Simulation summary

C10H6Ag2N10O6 [#15] was studied in r²SCAN+rVV10, where its mean Bader charge (Ag) equals 0.73 e, its mean Bader charge (C) equals 0.67 e, its mean Bader charge (O) equals -0.57 e, its mean Bader charge (N) equals -0.57 e and its mean Bader charge (H) equals 0.15 e.
Within r²SCAN, Zn4NbTi3 [#47] is found to have a mean Bader charge (Ti) of 1.09 e, a mean Bader charge (Nb) of 0.54 e and a mean Bader charge (Zn) of -0.95 e.
Within r²SCAN, InPd4Mg3 [#139] is found to have a mean Bader charge (Mg) of 1.59 e, a mean Bader charge (Pd) of -1.30 e and a mean Bader charge (In) of 0.44 e.
Er2O2S [P-3m1] was studied in r²SCAN, where its mean Bader charge (Er) equals 2.12 e, its mean Bader charge (O) equals -1.42 e and its mean Bader charge (S) equals -1.40 e.
Sc2BiP [R-3m] was studied in r²SCAN, where its mean Bader charge (Sc) equals 1.62 e, its mean Bader charge (Bi) equals -1.37 e and its mean Bader charge (P) equals -1.87 e.
Within r²SCAN, Er2AlSi2 [Immm] is found to have a mean Bader charge (Er) of 1.43 e, a mean Bader charge (Al) of 0.81 e and a mean Bader charge (Si) of -1.83 e.
Within r²SCAN+U, PuTl2NaCl6 [#14] is found to have a mean Bader charge (Na) of 0.89 e, a mean Bader charge (Tl) of 0.78 e, a mean Bader charge (Pu) of 2.06 e and a mean Bader charge (Cl) of -0.75 e.
SnCs6Cl8 [#148] was studied in r²SCAN+rVV10, where its mean Bader charge (Cs) equals 0.86 e, its mean Bader charge (Sn) equals 1.32 e and its mean Bader charge (Cl) equals -0.81 e.
Bi3Ca6P [#14] was studied in r²SCAN+rVV10, where its mean Bader charge (Ca) equals 1.40 e, its mean Bader charge (Bi) equals -2.08 e and its mean Bader charge (P) equals -2.18 e.
Al2NiMn [#123] was studied in r²SCAN, where its mean Bader charge (Mn) equals -0.58 e, its mean Bader charge (Ni) equals -1.99 e and its mean Bader charge (Al) equals 1.28 e.
Within r²SCAN+rVV10, cadmium(II) telluride (CdTe) [#59] is found to have a mean Bader charge (Cd) of 0.60 e and a mean Bader charge (Te) of -0.60 e.
Within r²SCAN+rVV10, C7H13IO5 [#5] is found to have a mean Bader charge (C) of 0.33 e, a mean Bader charge (H) of 0.27 e, a mean Bader charge (O) of -1.19 e and a mean Bader charge (I) of 0.07 e.
InLa3Tl4S8 [#166] was studied in r²SCAN+rVV10, where its mean Bader charge (Tl) equals 0.60 e, its mean Bader charge (La) equals 1.90 e, its mean Bader charge (In) equals 1.42 e and its mean Bader charge (S) equals -1.19 e.
Within r²SCAN, MoTiB2 [#26] is found to have a mean Bader charge (Ti) of 1.46 e, a mean Bader charge (Mo) of 0.51 e and a mean Bader charge (B) of -0.98 e.
Within r²SCAN+rVV10, Li3Fr2Br5 [#12] is found to have a mean Bader charge (Fr) of 0.85 e, a mean Bader charge (Li) of 0.90 e and a mean Bader charge (Br) of -0.88 e.
Bi2ZrBa [#166] was studied in r²SCAN+rVV10, where its mean Bader charge (Ba) equals 1.21 e, its mean Bader charge (Zr) equals 1.52 e and its mean Bader charge (Bi) equals -1.37 e.